gas-phase dissociative ionization e⁻ + Mo(CO)4(SMe2) → Mo(CO)3(SMe2)⁺ + CO + 2 e⁻ / r2SCAN-D4//ωB97X-D3(BJ) (remark: not checked against measurements) / thermochemical threshold energy at 0 K: 9.07 eV